* Hf3TiIn (Cmcm): PBEsol formation enthalpy -0.10 eV per atom
* ordered Cd0.4Zn0.6S0.8Se0.2 (Imm2): PET-OMat-S (machine-learned potential) formation enthalpy -0.72 eV per atom
* BaFe2P2O8 (R-3): MS-B86bl (remark: doubtful: it includes the strain energy of another functional's geometry) formation enthalpy -2.07 eV per atom
* ordered In0.2Ga0.4Al0.4P0.6Sb0.4 (C2): PBEsol+D3(BJ) (remark: doubtful: it includes the strain energy of another functional's geometry) formation enthalpy -0.17 eV per atom
* SrNiGe3 (I4mm): TM (remark: doubtful: it includes the strain energy of another functional's geometry) formation enthalpy -0.53 eV per atom
* PdPtGe (P63mc): HSE06 (remark: doubtful: it includes the strain energy of another functional's geometry) formation enthalpy -0.62 eV per atom
* ScPdGa (P-6m2): r2SCAN+SOC (remark: doubtful: it includes the strain energy of another functional's geometry) formation enthalpy -0.86 eV per atom
* TaWS2Te2 (P-6m2): rVV10 formation enthalpy -0.55 eV per atom